perovskite CrO3Yb, neutral oxygen vacancy (4-fold site), 40-atom host supercell; DFT-PBEsol (remark: 4f levels left out; 4f moments left out); total spin moment per cell: 24 Bohr magnetons; maximum spin magnetic moment on a single atom: 2.767 Bohr magnetons
rhombohedral Al2Hf3O12Sr3 (space group R3), neutral aluminum vacancy (site 1 of 2), 40-atom host supercell; DFT-PBEsol; total spin moment per cell: 3 Bohr magnetons; maximum spin magnetic moment on a single atom: 0.449 Bohr magnetons
OII-HfO2, gadolinium at the hafnium position, doped with 12.5% gadolinium; PBEsol+SOC (remark: doubtful); total spin moment per cell: 6.364 Bohr magnetons; maximum spin magnetic moment on a single atom: 6.695 Bohr magnetons; max. abs. orbital moment on a single atom: 0.011 Bohr magnetons
TaO2F (space group Imma), Hf substituting for Ta, 1 in 8; hybrid DFT (HSE06) (remark: doubtful); total spin moment per cell: 1 Bohr magnetons
α-O5V2 (space group Pmmn), iridium at the vanadium position, site fraction 1/8; DFT (r2SCAN); total spin moment per cell: 2 Bohr magnetons; maximum spin magnetic moment on a single atom: 0.773 Bohr magnetons
monoclinic O6V2Zn (space group C2), tellurium at the vanadium position, site fraction 1/8; DFT (r2SCAN); total spin moment per cell: 0.998 Bohr magnetons; maximum spin magnetic moment on a single atom: 0.150 Bohr magnetons
ScInO3 (space group R3), P substituting for O (site 2 of 2), 1 in 24; DFT (r2SCAN); total spin moment per cell: 1 Bohr magnetons; maximum spin magnetic moment on a single atom: 0.439 Bohr magnetons
pyrite-type MgO2, palladium at the magnesium position, site fraction 1/16; DFT-PBEsol; total spin moment per cell: 2 Bohr magnetons; maximum spin magnetic moment on a single atom: 1.177 Bohr magnetons
double perovskite Ba2MoNiO6, neutral nickel-on-molybdenum antisite defect, 40-atom host supercell; DFT-PBEsol (remark: not the ground state; doubtful: the moment doesn't fit the electron count, so bands are partly filled on this k-mesh); total spin moment per cell: 8.122 Bohr magnetons; maximum spin magnetic moment on a single atom: 1.460 Bohr magnetons
orthorhombic La2MgO4 (space group Cmce), copper at the magnesium position, site fraction 1/4; TASK; total spin moment per cell: 1 Bohr magnetons; maximum spin magnetic moment on a single atom: 0.631 Bohr magnetons
InGaZnO4 (space group R3m), Ca substituting for In, 1 in 4; BEEF-vdW; total spin moment per cell: 0.999 Bohr magnetons; maximum spin magnetic moment on a single atom: 0.072 Bohr magnetons
tetragonal C2CuRb (space group P42/mmc), neutral copper vacancy, 32-atom host supercell; DFT-PBEsol; total spin moment per cell: 0.996 Bohr magnetons; maximum spin magnetic moment on a single atom: 0.125 Bohr magnetons
tetragonal GaLiSe4Zn2 (space group I-42m), tin at the gallium position, site fraction 1/4; hybrid DFT (HSE06) (remark: doubtful); total spin moment per cell: 0.500 Bohr magnetons; maximum spin magnetic moment on a single atom: 0.093 Bohr magnetons
HfS3 (space group P21/m), In substituting for S (site 1 of 3), 4.17% In; rVV10 (remark: doubtful); total spin moment per cell: 0.118 Bohr magnetons; maximum spin magnetic moment on a single atom: 0.012 Bohr magnetons
A-type O3Y2 (space group P-3m1), silver at the yttrium position, site fraction 1/12; MS0; total spin moment per cell: 2 Bohr magnetons; maximum spin magnetic moment on a single atom: 0.612 Bohr magnetons
tetragonal FeMnO7Sr3 (space group I4mm), nitrogen at the oxygen position (next to 1 Fe and 1 Mn), site fraction 1/28; vdW-DF-cx (remark: doubtful); total spin moment per cell: 25.56 Bohr magnetons
beta-O4SiSr2, rhodium at the strontium position (17-fold site), site fraction 1/8; PBEsol+SOC; total spin moment per cell: 2.983 Bohr magnetons; maximum spin magnetic moment on a single atom: 2.150 Bohr magnetons; max. abs. orbital moment on a single atom: 0.394 Bohr magnetons
trigonal InSiTe3 (space group P-31m), rhodium at the silicon position, site fraction 1/6; hybrid DFT (HSE06) (remark: doubtful); total spin moment per cell: 0.500 Bohr magnetons; maximum spin magnetic moment on a single atom: 0.264 Bohr magnetons
orthorhombic InN6Sc5 (space group Pmmm), neutral nitrogen self-interstitial, 48-atom host supercell; rev-vdW-DF2; total spin moment per cell: 1 Bohr magnetons; maximum spin magnetic moment on a single atom: 0.218 Bohr magnetons
CsC (space group Pnma), B substituting for C (6-fold site), 1 in 16; AM05; total spin moment per cell: 1 Bohr magnetons; maximum spin magnetic moment on a single atom: 0.455 Bohr magnetons
tetragonal AlCdInSe4 (space group I-4), phosphorus at the selenium position, site fraction 1/20; r2SCAN+D3(BJ); total spin moment per cell: 1 Bohr magnetons; maximum spin magnetic moment on a single atom: 0.475 Bohr magnetons
ramsdellite-type O2Ti, tungsten at the titanium position, site fraction 1/8; r2SCAN+rVV10; total spin moment per cell: 1.995 Bohr magnetons
Mo4SSe4Te3 (space group Cm), neutral Se vacancy (site 2 of 4), 24-atom cell; DFT (r2SCAN) (remark: doubtful); total spin moment per cell: 0.125 Bohr magnetons; maximum spin magnetic moment on a single atom: 0.163 Bohr magnetons
6H-SZn (space group P63mc), antimony at the sulfur position (site 1 of 3), site fraction 1/24; r2SCAN+D3(BJ)-ATM (remark: doubtful: the moment doesn't fit the electron count, so bands are partly filled on this k-mesh); total spin moment per cell: 0.778 Bohr magnetons; maximum spin magnetic moment on a single atom: 0.207 Bohr magnetons
rhombohedral AlCr3Mn2Se8 (space group R-3m), sulfur at the selenium position (next to 3 Cr and 1 Mn), site fraction 1/16; DFT (r2SCAN); total spin moment per cell: 38 Bohr magnetons; maximum spin magnetic moment on a single atom: 4.373 Bohr magnetons
monoclinic FeNbO4 (space group C2/m), fluorine at the oxygen position (site 2 of 4), site fraction 1/24; DFT (r2SCAN) (remark: not the ground state); total spin moment per cell: 29 Bohr magnetons; maximum spin magnetic moment on a single atom: 3.986 Bohr magnetons
monoclinic Hg3S8Zn5 (space group Pm), neutral mercury vacancy (site 1 of 3), 32-atom host supercell; EV93 (remark: doubtful: the moment doesn't fit the electron count, so bands are partly filled on this k-mesh); total spin moment per cell: 0.891 Bohr magnetons; maximum spin magnetic moment on a single atom: 0.209 Bohr magnetons
tetragonal Cl6K2MnNa (space group I4/m), strontium at the potassium position, site fraction 1/6; r2SCAN+rVV10; total spin moment per cell: 13 Bohr magnetons; maximum spin magnetic moment on a single atom: 4.282 Bohr magnetons
triclinic O7Ta2Th (space group P-1), neutral oxygen vacancy (site 4 of 7), 40-atom host supercell; r2SCAN+D3(BJ)-ATM (remark: doubtful: the moment doesn't fit the electron count, so bands are partly filled on this k-mesh); total spin moment per cell: 0.667 Bohr magnetons; maximum spin magnetic moment on a single atom: 0.079 Bohr magnetons
MoZnInF6 (space group P312), neutral In interstitial, 27-atom cell; DFT (LDA) (remark: doubtful: the moment doesn't fit the electron count, so bands are partly filled on this k-mesh); total spin moment per cell: 8.242 Bohr magnetons; maximum spin magnetic moment on a single atom: 2.333 Bohr magnetons
β-InSe, niobium at the selenium position, site fraction 1/16; rVV10; total spin moment per cell: 0.946 Bohr magnetons; maximum spin magnetic moment on a single atom: 0.526 Bohr magnetons
Mg2SnGeN4 (space group Pmn21), In substituting for Sn, 1 in 4; DFT (LDA) (remark: doubtful: the moment doesn't fit the electron count, so bands are partly filled on this k-mesh); total spin moment per cell: 0.890 Bohr magnetons; maximum spin magnetic moment on a single atom: 0.117 Bohr magnetons